Computed values

DFT-r2SCAN gives one fluorine atom introduced into the amorphous Mo2C structure (mean over cells, most stable site half filled in equilibrium with ideal F2 gas) (remark: not checked against measurements; a site's energy may be too low, if the glass itself settled; a most stable site has a host atom moved to another place, and a lower one may have been missed; a learned potential made the glass) a gas pressure at 25 °C as log₁₀(p/bar) of -60.0, a gas pressure at 100 °C as log₁₀(p/bar) of -46.1 and a gas pressure at 400 °C as log₁₀(p/bar) of -21.8.

PBEsol on HSE06 geometries predicts that In on Ga's site next to Zn on Ga's site in wurtzite GaN (P63mc) (charge 0, spin 1/2, about Cs symmetry, nucleus: Ga with 4 N at 1.94 to 1.96 Å, 1.94 Å from the atom with the most spin) (remark: the isotropic part lacks core polarization) has a Fermi contact term for ⁶⁹Ga of -35.8 MHz and a Ga-69 dipolar hyperfine constant A_dip (A∥ = A_iso + 2A_dip) of -0.96 MHz.

LAK on r²SCAN geometries gives ZnSe (space group F-43m) doped with N to 1.4×10²¹ cm⁻³ (6.25% substitution of Se) (periodic array of neutral dopants, at the undoped r2SCAN lattice, no spin-orbit coupling) (remark: not checked against measurements) a hole Fermi energy (E_v − E_F) with the acceptors replaced by host atoms and their holes compensated by jellium of 0.219 eV.

PBEsol at r²SCAN's lattice gives P on Si's site next to Ti on Hf's site in HfSiO4 (I41/amd) (charge -3, C1 symmetry, atom: the defect's P, with 3 O and 1 Si as neighbours) a largest wavenumber from the one-atom partial Hessian (rest of the lattice frozen) of 636 cm^-1.

LAK on r²SCAN geometries predicts that a Zn atom (bonded to 5 O; 3.72 Å from the defect) at interstitial H (charge -1; as H on metal; nearest metals Zn at 1.9 Å, In at 1.9 Å, Zn at 2.1 Å, Zn at 2.2 Å and In at 3.4 Å) in amorphous In-Ga-Zn-O (In:Ga:Zn = 2:1:3) (remark: such values missed their lab check; a learned potential made the glass; usually not the lowest form at this charge; includes a lasting rearrangement of the glass) has a QCC C_Q for Zn-67 of 17.9 MHz.

ωB97M-V/SMD//B3LYP-D4 gives the second transition state in the aqueous oxidation of the Si-H bond of Si(OH)3-H by H2SO5 (3 further explicit waters, etchant at 1 mol/L, its parts already together, multistep oxidation; at this point: H-O forms, Si-H breaks, O-O breaks and 2 H transfers) a Wiberg bond index of the Si–H bond to the leaving group of 0.56, an intrinsic atomic orbital (IAO) charge on the Si center of 1.72 e and a leaving H atom charge (IAO) of -0.16 e.

HSE06 ΔSCF on r²SCAN+rVV10 geometries predicts that an N atom (in C6H19N3OTa; bonded to 2 C and Ta, and to Hf of the surface) of the adsorbed product of the step O-Ta(NMe2)4* + H2O → O-Ta(NMe2)3(OH)* + HNMe2 (earlier: Ta(NMe2)5 binds at O-H and loses NMe2 as HNMe2) on hydroxylated monoclinic HfO2(-111) surface (2.3 terminal OH/nm², 2.3 bridging OH/nm²) (coverage 0.76 per nm²) (remark: not checked against measurements; the product may have lower forms) has a ΔBE(N 1s) referenced to N with 2 C neighbors and one Ta neighbor in gaseous Ta(NMe2)5, 5-atom average of 0.41 eV.

DFT-r2SCAN predicts that a single Ir impurity atom in glassy SiOₓ with x = 1.5 (charge 0, mean over cells' lowest sites) (remark: not checked against measurements; the glass is a bond-switching model) has a solution energy referenced to bulk Ir of 1.14 eV and a solution energy relative to a free Ir atom of -5.97 eV.

DFT-r2SCAN predicts that germanium at the coincidence-lattice interface of rhodium (111) with the titanium-terminated (111) face of TiN (one solute atom per 1.00 nm², matched at 16:13 surface cells, rotated by 13.9°, TiN strained by -0.4% and -0.4%) (remark: this method missed its lab check; an idealized interface, with no sites tried inside the TiN; the conductor would break within itself first) has a ΔW_sep per solute atom (Rice-Wang), solute on the Rh fracture surface, negative for embrittlement of -0.90 eV and a W_sep(segregated) − W_sep(clean), solute on the Rh free surface of -0.14 J/m².

r²SCAN + transition-state theory with a kT/h prefactor predicts that an O vacancy near the interface of Al2SiO5 on GaN(0001) (1.1 Å into the amorphous Al2SiO5 from interface 2, the N face, (000-1), of GaN against Al2SiO5, total charge +1, reaction: H in the O vacancy → the vacancy + H on a nearby anion) (remark: one path at one site in one model; may include a change elsewhere in the stack; not checked against measurements) has a log10 of the ZPE-corrected forward rate constant in s⁻¹ at 125 °C of -16.2, a log10 of the ZPE-corrected forward rate constant in s⁻¹ at 400 °C of -4.1, a base-10 logarithm of the reverse rate constant (s⁻¹) including zero-point energy at 125 °C of -7.0 and a base-10 logarithm of the reverse rate constant (s⁻¹) including zero-point energy at 400 °C of 1.4.

r²SCAN on HSE06 geometries predicts that C_O-N_O in monoclinic ZrO2 (charge +2, spin 1/2, on the O site with 3 Zr at a mean 2.09 Å and the O site with 3 Zr at a mean 2.09 Å, about C1 symmetry, nucleus: O with 4 Zr at 2.13 to 2.29 Å, 2.61 Å from the atom with the most spin) (remark: in a test radical the isotropic part was over 25% off the all-electron value) has a Fermi contact hyperfine coupling a_iso of ¹⁷O of -13.1 MHz and an anisotropic part b of the ¹⁷O hyperfine interaction (A∥ = a_iso + 2b) of -2.65 MHz.

DFT-r2SCAN gives the point defect Nb_Be in wurtzite BeO (remark: the spin is unsure) a number of unpaired electrons (q = +3) of 0.0, a number of unpaired electrons (q = +2) of 1, a number of unpaired electrons (q = +1) of 2, a number of unpaired electrons (q = -1) of 0.0, a number of unpaired electrons (q = -2) of 1 and a number of unpaired electrons (q = -3) of 0.0.

DFT-HSE06 gives an In dangling bond (backed by two P and one O) with Ge in place of the In near the interface of Al2O3 on In-terminated InP(001) (0.4 Å into the InP from interface 1, the upper cation-terminated (001) face of InP against Al2O3) (remark: one site in one model; includes a wider rearrangement of the stack; a hybrid's energy for a metal is a doubtful reference; not checked against measurements) a passivation reaction energy (negative if exothermic) exchanging atoms with Ge and tetragonal In (Fermi level at mid-gap of InP) of 0.79 eV.

ωB97M-V//r²SCAN+rVV10 gives the ligand transfer F* + SiCl4 → Cl* + SiFCl3, which hands Cl to a top Ca atom (originally bonded to 7 F) on CaF2(111) (1.52 nm² cell) (remark: r2SCAN+rVV10 missed its lab check on barriers) a forward activation energy, relative to the initial state (IS) of 0.40 eV.

r²SCAN+rVV10//rev-vdW-DF2 predicts that the reaction Ti(CH3CH(CH3)O)4(g) + 2 SiH4(g) → TiSi2(s) + 3 CH3C(CH3)O(g) + C2H2(g) + CO(g) + 8 H2(g) (remark: this method missed its lab check, putting depositions too far uphill) has an electronic energy of reaction of 10.56 eV, a Gibbs reaction energy at 200 °C, all gases at 1 bar each of 2.67 eV, a Gibbs reaction energy at 300 °C, all gases at 1 bar each of 1.31 eV and a Gibbs reaction energy at 400 °C, all gases at 1 bar each of -0.07 eV.

r²SCAN on HSE06 geometries predicts that Hf_Al-O_N in AlN (charge +1, spin 1/2, about C1 symmetry, nucleus: Al with 3 N at 1.89 to 1.90 Å and 1 O at 2.02 Å, 2.97 Å from the atom with the most spin) has a ²⁷Al quadrupolar coupling constant of 11.9 MHz and an atomic spin population (Voronoi partitioning) of 0.185 electrons.

ωB97X-D3(BJ) predicts that gaseous Ti(SiMe3)(OMe)3⁺ (doublet, rearranged, cation of: trimethoxo(trimethylsilyl)titanium) has a zero-point energy correction of 6.532 eV.

r²SCAN with semicore states gives an O atom (bonded to 3 In and 1 Zn at 1.90 to 2.36 Å) in amorphous In-Ga-Zn-O (In:Ga:Zn = 5:1:3) (defect-free, quenched sample 6) (remark: such values missed their lab check; a learned potential made the glass) a C_Q (e²qQ/h) of ¹⁷O of -2.39 MHz.

binary-encounter-Bethe (BEB) theory on G0W0 levels//ωB97X-D3(BJ) predicts that gaseous NiCl2(cod) (name: dichloro(1,5-cyclooctadiene)nickel) (remark: not checked against measurements) has a total cross section for ionization by electron impact at 10 eV of 0.0693 Å², a total cross section for ionization by electron impact at 12 eV of 1.26 Å², a total cross section for ionization by electron impact at 15 eV of 4.46 Å², a total cross section for ionization by electron impact at 20 eV of 10.6 Å², a total cross section for ionization by electron impact at 30 eV of 19.9 Å² and a total cross section for ionization by electron impact at 50 eV of 27.9 Å².

r²SCAN with HSE06 band edges predicts that the point defect Cu_i in ferroelectric LiTaO3 (R3c) (in the growth that favours it most, with chemical potentials relative to the elements of 0 eV for Cu) (remark: a lower state may be missing; the guest may have taken a host atom's site; not checked against measurements) has a defect formation energy ΔH_D,q (q = +3, E_F = E_V) of -6.07 eV, a defect formation energy ΔH_D,q (q = +2, E_F = E_V) of -4.18 eV, a defect formation energy ΔH_D,q (q = +1, E_F = E_V) of -1.34 eV and an E_form (E_F at midgap) of 1.25 eV.

PBEsol on HSE06 geometries predicts that N_O-V_Y in cubic Y2O3 (Ia-3) (charge +1, spin 1/2, on the Y site with 6 O at a mean 2.28 Å, about C1 symmetry) has a total spin-up minus spin-down population of the N atoms of 0.58 electrons, a total spin-up minus spin-down population of the O atoms of 0.37 electrons and a total spin-up minus spin-down population of the Y atoms of 0.05 electrons.

DFT-PBEsol gives the band of the Mo-O stretch of O bonded to Mo (one mode per cell) at the reacting site after the step MoO2Cl2 → MoOCl2* + O* on clean Cu(111) (0.9 nm² cell) (remark: the product may have lower forms) an average length of the bonds undergoing the stretching vibration of 1.663 Å.

transition-state theory on HSE06//r²SCAN+rVV10 with r²SCAN+rVV10's prefactor gives a single Al adatom on Si(100)-(2×1), with one OH and one H on each dimer, and every OH on the same side of the row (remark: the same calculation in r2SCAN+rVV10 missed its lab check on barriers; the adatom is only metastable, as it can react with the surface; may depend on the cell and k-mesh) a hop frequency per pathway in the second easiest direction at 25 °C of 59 s⁻¹, a hop frequency per pathway in the second easiest direction at 100 °C of 11000 s⁻¹, a hop frequency per pathway in the second easiest direction at 250 °C of 4.1e+06 s⁻¹ and a hop frequency per pathway in the second easiest direction at 400 °C of 1.1e+08 s⁻¹.

r²SCAN+rVV10 predicts that the band of the symmetric Mo-Si stretch of SiH bonded to three Mo (one mode per cell) at the reacting site before the step SiH3* → SiH2* + H* (earlier: SiH4 dissociates at its bond to H) on clean Mo(110) (1.1 nm² cell) has an average length of the bonds undergoing the stretching vibration of 2.536 Å and a longitudinal Cartesian force constant between the bonded atoms of 5.2 eV/Å².

DFT-r2SCAN predicts that diffusion of interstitial S in alpha-quartz GeO2 (path: the lowest for long-range travel, charge +2) (remark: a rival form or path lies close; not checked against measurements) has a migration volume (positive if pressure raises the barrier) of -6.1 Å³, a strain derivative of the migration barrier for biaxial strain in the (001) plane (tensile positive) of -3 meV/%, a smallest signed change in migration barrier per unit tensile strain over all orientations, uniaxial stress along [100] of -29 meV/% and a largest (most positive) strain coefficient of the migration energy among orientations, under uniaxial tension along [100] of 20 meV/%.

RPBE on r²SCAN geometries predicts that Ru on Ir's site in IrAl (Pm-3m) (remark: not checked against measurements) has a solution energy of Ru relative to bulk Ru and bulk Ir of -0.24 eV.

r²SCAN+rVV10//rev-vdW-DF2 predicts that the surface step Al(C2H5)2* + RuCl2(CO)3* → Al(C2H5)2Cl* + RuCl(CO)3* on the Al/Ru-terminated (110) face of RuAl (remark: the same calculation in rev-vdW-DF2 missed its lab check; a much lower path may exist; only an estimate, as no saddle converged; the slab's lower magnetic state isn't used) has an E_a relative to separately adsorbed reactants of 1.41 eV.

harmonic transition-state theory on r²SCAN+rVV10//rev-vdW-DF2 gives the reaction Ru(Me-amd)2(CO)2* → Ru(Me-amd)(CO)2* + Me-amd* on Ru(10-15) precovered with 17.7 Si per nm² (1.69 nm² cell, Me-amd: N,N'-dimethylacetamidinate) (remark: the same calculation in rev-vdW-DF2 missed its lab check on clean surfaces' barriers; the surface itself rearranges; the layer rearranges into a lower form than its reference; the layer is metastable; DFT didn't follow the whole path) a log10 of the reverse rate constant in s⁻¹ at 300 °C, per site at unit coverages of -19.4.

r²SCAN+rVV10 gives the point defect C_Mg in ordered Mg0.5Zn0.5Se (P-4m2) (an ordered alloy) (remark: this charge state isn't settled) a Bader charge of the C atom in charge state -2 of -1.03 e.

r²SCAN+rVV10 gives the etch step *TiCl2 + HCl(g) → *TiCl2-Cl + H (on 1 O) (HCl splitting its H-Cl bond; once the site has reacted with 2 HCl) on bare anatase TiO2(001) (1.28 nm² cell) (remark: the reference surface relaxed to a lower form; the surface is metastable, as it has a lower form) a titanium-chlorine distance in the transition-state geometry, for the bond that forms of 2.71 Å, a Cl-H separation at the saddle point (bond broken in the reaction) of 1.40 Å and a lower bound on ν‡, the imaginary frequency at the saddle point of 280 cm^-1.

r²SCAN+rVV10 gives the etch step (*N)2SiF2 + HF(g) → (*N)SiF3 + *NH (HF breaking the Si-N back bond; once the site has reacted with 1 HF; the site also has a dative bond to *NH2) on β-Si3N4(0001) with a NH2 coverage of 6.0 nm⁻² and a NH coverage of 6.0 nm⁻² (1.50 nm² cell) a length of the newly formed Si-F bond in the product of 1.68 Å and a length of the newly formed N-H bond in the product of 1.02 Å.

r²SCAN+rVV10//rev-vdW-DF2 predicts that the reaction TiCpCl3(g) + 1/2 H2(g) + NH3(g) → TiN(s) + CpH(g) + 3 HCl(g) (remark: this method missed its lab check, putting depositions too far uphill) has an electronic energy of reaction of 2.12 eV, a Gibbs reaction energy at 200 °C, all gases at 1 bar each of 0.96 eV, a Gibbs reaction energy at 300 °C, all gases at 1 bar each of 0.77 eV and a Gibbs reaction energy at 400 °C, all gases at 1 bar each of 0.59 eV.